According to WC, Ba3Nb2SnO9 (P-3m1) (remark: doubtful: it includes the strain energy of another functional's geometry) has a ΔH_mix relative to BaSnO3 (Pm-3m) and BaNbO3 (Pm-3m) of 39.57 meV per atom.
At the r²SCAN level, Ba3NbSn2O9 (P-3m1) (remark: doubtful: the cell and its end members may not have kept one structure) shows a ΔH_mix relative to BaSnO3 (Pm-3m) and BaNbO3 (Pm-3m) of 45.19 meV per atom.